DFT results

Q: What does HISS give for N on As's site with added H near the interface of Al2O3 on As-terminated In0.5Ga0.5As(001) (depth 3.8 Å in the In₀.₅Ga₀.₅As, upper As-terminated (001) face against Al₂O₃, interface 1) (remark: one site in one model; shallow levels aren't counted; includes a wider rearrangement of the stack)?
A: The equilibrium charge state with EF = E_VBM of In₀.₅Ga₀.₅As is 1 e and the stable charge state at the CBM of In₀.₅Ga₀.₅As is -1 e.